HSE06 hybrid DFT run on HfRhSn [P-62c], neutral O interstitial, 36-atom cell, from the pure elements (remark: doubtful: it includes the strain energy of another functional's geometry) finished: formation energy E_f = -2.83 eV
vdW-DF2 run on Mo5VTi2 [I4/mmm], substitutional Nb on the vanadium site, 1-in-4 replacement (remark: doubtful: it includes the strain energy of another functional's geometry) finished: energy of substitution = -0.08 eV
DFT (PBEsol) run on perovskite IrSrO3 (100), t_film = 8.4 Å (remark: doubtful: the cells may differ in a second way, such as a distortion that only some of them made, so their differences needn't come from the stated change) finished: DOS near E_F (about ±0.2 eV) = 0.600 states/eV per atom
r2SCAN meta-GGA run on AlCrHfC [P-6m2], neutral Al self-interstitial, 32-atom supercell, referenced to the pure elements finished: formation energy E_f = 0.81 eV